{"formula": "Ir3RhIn4", "sg": "I4/mmm", "xc": "HSE06", "remark": "doubtful: it includes the strain energy of another functional's geometry", "formation energy [eV per atom]": -0.32}
{"formula": "Y2ScAlO6", "sg": "P2_1/c", "case": "(010) surface plane, 5.5 Å thin film", "xc": "r²SCAN", "surface energy [J/m²]": 1.49}
{"formula": "AgCu4Zn5", "sg": "P4/mmm", "case": "(110) surface plane, 4.0 Å thin film", "xc": "r²SCAN", "remark": "doubtful", "density of states within about 0.2 eV of the Fermi level [states/eV per atom]": 0.324}
{"formula": "Sr4BiTe2Br", "sg": "I4/mmm", "xc": "HISS+SOC", "theoretical smallest direct gap [eV]": 1.370}